r²SCAN+D3(BJ) run on Nb2S9 (space group P-1, no. 2), tellurium at the sulfur position (site 5 of 9), 2.78% Te finished: cell parameter a = 7.841 Å, b = 7.989 Å, cell length c = 8.110 Å, ⟨dNN⟩ at the dopant site = 2.609 Å, change in average atomic volume = 2.164 %